Simulation summary

| compound | case | method | remark | result |
|---|---|---|---|---|
| amorphous SiO2 with 4.1 × 10¹⁴ Si-CH3 groups/cm² | etch step (*O)3Si(CH3) + H2O(g) → (*O)2Si(CH3)(OH) + *OH (H2O breaking the Si-O back bond), Si site with initial Si-O bond lengths of 1.62, 1.64 and 1.67 Å and Si-C of 1.85 Å, cleavage of the 1.62 Å bond, 1.45 nm² surface cell | HSE06-D3(BJ)//r2SCAN+rVV10 | may include the release of crowding strain; one patch of a glass that a learned potential made; one site of one small amorphous model | calculated gap between the highest occupied and lowest unoccupied levels of the thin slab with adsorbed products, including surface states 6.85 eV |
| (2×1) Si(100) with one fluorine atom chemisorbed on each atom of the surface dimers | etch step (*Si)SiF3 + H2O(g) → *SiH + SiF3(OH)(g) (H2O breaking the last Si-Si back bond; once the site has reacted with 2 F2), simulation box with 1.18 nm² in-plane area | HSE06-D3(BJ)//r2SCAN+rVV10 | its k-points omit Γ, so the gap may be too wide; the saddle covers only a later part of the step | calculated thin-slab band gap including surface states at the transition state 1.55 eV |